Calculated properties

At the r²SCAN level, Heusler Ru2CrSn shows a mean Bader basin volume (Ru) of 17.2 Å³, a mean Bader basin volume (Cr) of 10.1 Å³ and a mean Bader basin volume (Sn) of 14.7 Å³.